Crystal	Space group	System	Functional	Remark	Result
Y5Ag2In	I4/mcm	-	BEEF-vdW	-	density of states within about 0.4 eV of the Fermi level 1.284 states/eV per atom
Na4TcO5	I4	Mn substituting for Na, 1 in 12	GGA-PBEsol	doubtful: the cell isn't fully relaxed	density of states within about 0.4 eV of the Fermi level 0.226 states/eV per atom; spin polarisation near the Fermi level 81.16 %; net spin moment of the cell 1 μB; largest spin moment on one atom 3.090 μB
BaPtZn	P63/mmc	neutral Zn-on-Pt antisite, 36-atom cell	HSE	-	density of states within about 0.4 eV of the Fermi level 0.394 states/eV per atom
Cu4Ga6La	P-6m2	Cd at the Ga position (CdGa) (12-fold site), 1 in every 18 substituted	optB88-vdW	-	density of states within about 0.4 eV of the Fermi level 0.317 states/eV per atom
orthorhombic PtSi	-	Ag at the Pt position (AgPt), 1 in every 16 substituted	HSE	-	density of states within about 0.4 eV of the Fermi level 0.211 states/eV per atom
AsSc2Se	P63/mmc	Mo at the Sc position (MoSc), 1 in every 16 substituted	GGA-PBEsol	-	density of states within about 0.4 eV of the Fermi level 0.394 states/eV per atom
Au3BiMg4	R-3m	-	OFR2	-	density of states within about 0.4 eV of the Fermi level 0.293 states/eV per atom
AuGa3Ti4	P4/mmm	-	SCAN+rVV10	-	density of states within about 0.4 eV of the Fermi level 0.717 states/eV per atom
SScZr	P4/nmm	In at the Sc position (InSc), 1 in every 8 substituted	LDA	-	density of states within about 0.4 eV of the Fermi level 0.797 states/eV per atom
Zr6NbC7	R-3m	neutral C vacancy (site 4 of 4), 42-atom cell	r²SCAN	-	density of states within about 0.4 eV of the Fermi level 0.216 states/eV per atom
AlPd5Pt2	Pbam	neutral antisite Pd on the Al sublattice (PdAl), 32-atom simulation cell	GGA-PBEsol	-	density of states within about 0.4 eV of the Fermi level 1.159 states/eV per atom
GaMg4Rh	I4/mcm	neutral Ga monovacancy (VGa), 24-atom simulation cell	GGA-PBEsol	-	density of states within about 0.4 eV of the Fermi level 0.422 states/eV per atom